planar-constrained hexagonal h-AlN with 4.17% of the cations replaced by Ca and 4.17% by Si, zero external stress, random alloy modelled by one Al44Ca2Si2N48 SQS / r2SCAN+rVV10 / effective CN of N 4.6 / mean bond distance of N to its bonded neighbours 1.947 Å
planar-constrained hexagonal h-GaN with 25% of the cations replaced by Mg and 12.5% by Nb, zero external stress, random alloy modelled by one Ga30Mg12Nb6N48 SQS / r2SCAN+rVV10 / effective CN of N 4.1 / mean bond distance of N to its bonded neighbours 2.013 Å
sphalerite-type AlN with Zn and Si occupying 25% and 25% of the cation sublattice, respectively, zero external stress, random alloy modelled by one Al24Zn12Si12N48 SQS / r2SCAN+rVV10 / effective CN of N 3.6 / mean bond distance of N to its bonded neighbours 1.856 Å
layered hexagonal Al0.75Sc0.25N alloyed with La (8.33% of the cation sublattice), flat layers imposed, in-plane lattice fixed to that of wurtzite (0001) at +3% biaxial strain, one Al32Sc12La4N48 special quasirandom structure / r2SCAN+rVV10 / effective CN of N 3.7 / mean bond distance of N to its bonded neighbours 1.963 Å
sphalerite-type GaN with Ca and Zr occupying 25% and 25% of the cation sublattice, respectively, zero external stress, random alloy modelled by one Ga24Ca12Zr12N48 SQS / r2SCAN+rVV10 / effective CN of N 3.5 / mean bond distance of N to its bonded neighbours 2.033 Å
wurtzite GaN with Mg on 4.17% of the cation sites and Ta on 2.08% of the cation sites, stress-free, one quasi-random Ga45Mg2TaN48 cell / r2SCAN+rVV10 / effective CN of N 4.0 / mean bond distance of N to its bonded neighbours 1.949 Å
sphalerite-structure Al0.83Sc0.17N:Ga (8.33 at.% of cations), zero external stress, random alloy modelled by one Al36Sc8Ga4N48 SQS / r2SCAN+rVV10 / effective CN of N 3.9 / mean bond distance of N to its bonded neighbours 1.923 Å
wurtzite-structure AlN containing 16.7 at.% magnesium and 16.7 at.% titanium relative to total cations, (0001) epitaxial film, +1% biaxial strain, alloy modeled by one Al32Mg8Ti8N48 SQS / r2SCAN+rVV10 / effective CN of N 3.8 / mean bond distance of N to its bonded neighbours 1.923 Å